triclinic ordered Sn0.3125Ge0.375Si0.3125 (P1, #1), As-for-Ge substitution (site 5 of 6), 1-in-12 replacement; DFT (r2SCAN); lattice constant a 4.189 Å; lattice constant b 7.188 Å; lattice constant c 14.18 Å; mean distance from the doped site to its 4 nearest neighbours 2.592 Å; change in volume per atom 0.403 %
Ni4Au3 (I4/mmm), (101) surface, 8.2 Å film; r2SCAN+rVV10; density of states within about 0.2 eV of the Fermi level 0.674 states/eV per atom; spin polarisation near the Fermi level -50.48 %; largest spin moment on one atom 0.950 μB
La2Ni2SbP (P-6m2), neutral P vacancy, 24-atom cell, from the pure elements; DFT-PBEsol; defect formation energy 4.0 eV
rhombohedral Ti2V3Fe (R-3m, #166), neutral Ti vacancy, supercell size: 24 atoms, reference: pure elements; optB88-vdW (remark: doubtful: it includes the strain energy of another functional's geometry); defect formation energy 4.4 eV
hexagonal GaTe (P63/mmc, #194), Pb-for-Te substitution, 1-in-16 replacement; rVV10; density of states within about 0.4 eV of the Fermi level 0.186 states/eV per atom
tetragonal Pd2CuSn (P4/mmm, #123); r2SCAN+rVV10; density of states within about 0.4 eV of the Fermi level 0.388 states/eV per atom
trigonal SrAg2SeTe (P3m1, #156); hybrid DFT (HSE06); calculated widest gap near the Fermi level 1.214 eV; calculated gap between filled and empty levels 1.214 eV
monoclinic SrCuTaS4 (P21/m, #11), Mg-for-Cu substitution, 1-in-4 replacement; DFT-PBEsol (remark: doubtful: it relaxed to a cell whose proportions differ from the given one's by over 8%); substitution energy -0.3 eV
(100)-oriented tetragonal LaYSbO2 surface (I4mm, #107), slab thickness = 5.9 Å; DFT (r2SCAN); work function 3.0 eV
Fe2Co3PtNi2 (Cmmm); hybrid DFT (HSE06) (remark: doubtful: the cell isn't fully relaxed); volume 12 Å³/atom
ordered Hg0.5Zn0.5S, slab cut parallel to the (11-20) plane, around 8 Å in thickness, indices relative to the ordered structure's axes, outermost S exchanged for Te; HSEsol; electron affinity 3.7 eV
(001)-oriented monoclinic Ti2Nb3N5 surface (C2/m, #12), slab thickness = 4.8 Å; DFT (r2SCAN); work function 3.4 eV
stannite Cu2ZnGeS4 (I-42m, #121), vanadium-for-Zn substitution, 1-in-4 replacement; DFT (LDA) (remark: doubtful: it includes the strain energy of another functional's geometry); substitution energy 0.6 eV
alpha-BeO, Ni-for-Be substitution, 1-in-36 replacement; r2SCAN+rVV10; net spin moment of the cell 2 μB; largest spin moment on one atom 1.553 μB
monoclinic La2AgF8 (C2/m, #12), Ba-for-La substitution, 1-in-6 replacement; MS1; density of states within about 0.4 eV of the Fermi level 0.215 states/eV per atom
orthorhombic CoAsO4 (Imma, #74); hybrid DFT (HSE06); lattice constant a 5.592 Å; lattice constant b 5.641 Å; lattice constant c 7.862 Å; density 5.299 g/cm³; mean distance to the nearest neighbour 1.838 Å; shortest distance between two atoms 1.793 Å
monoclinic RbNaCuAs (P21/m, #11); DFT-PBEsol; bulk modulus 12 GPa
tetragonal Zr2TiAu (P4/mmm, #123), neutral Ti vacancy, 32-site supercell; DFT-PBEsol; density of states within about 0.4 eV of the Fermi level 0.946 states/eV per atom
monoclinic Ag2CoIrTe4 (P2/m, #10); MS0; density of states within about 0.4 eV of the Fermi level 0.199 states/eV per atom
AlAsSiS, Ga-for-Al substitution in a sheet, 1-in-12 replacement; PET-OMAD-S+D3(BJ) (machine-learned potential); substitution energy 0.4 eV
(10-11)-oriented rhombohedral CoPt2Cu2 surface (R-3m, #166), slab thickness = 4.6 Å; DFT (r2SCAN); surface energy 1.9 J/m2
(11-20)-oriented hexagonal NaGeP surface (P63mc, #186), slab thickness = 10.9 Å; HISS; calculated smallest direct gap 1.322 eV
tetragonal BaAg2GaGe (P4/nmm, #129); DFT (LDA); volume 22 Å³/atom
hexagonal NbRuSi (P-62m, #189); MACE-MPA-0 (machine-learned potential); volume 15 Å³/atom
CuMoO4 (Cmcm), (100) surface, 8.4 Å film; DFT (r2SCAN); mean distance to the nearest neighbour 1.810 Å; distance between the film's outermost nuclei 7.842 Å; shortest distance between two atoms 1.732 Å
rhombohedral Al4C3 (R-3m, #166), Cu-for-Al substitution (site 2 of 2), 1-in-16 replacement; DFT-PBEsol; substitution energy 2.9 eV
(010)-oriented monoclinic MoSi3C4 surface (Cm, #8), slab thickness = 7.7 Å; PET-OMat-S (machine-learned potential); surface energy 2.1 J/m2
(010)-oriented monoclinic AgTl2CrCl6 surface (C2/m, #12), slab thickness = 6.9 Å; DFT-PBEsol; mean distance to the nearest neighbour 2.513 Å; distance between the film's outermost nuclei 6.573 Å; shortest distance between two atoms 2.270 Å
MgCu2SiSe3Te (Cm); optPBE-vdW; hole mass (harmonic mean over directions) 0.345 m_e
monoclinic ordered Cs0.5K0.5O (C2/c, #15), Ca-for-K substitution, 1-in-8 replacement; DFT (r2SCAN); substitution energy -0.5 eV
(100)-oriented monoclinic Cu2InAlS2Se2 surface (C2, #5), slab thickness = 13.8 Å; DFT (r2SCAN); surface energy 0.9 J/m2
tetragonal TiMnRh2 (P4/mmm, #123); DFT-PBEsol; longitudinal speed of sound in a polycrystal 5.776 km/s; transverse speed of sound in a polycrystal 2.963 km/s; elastic Debye temperature 409.7 K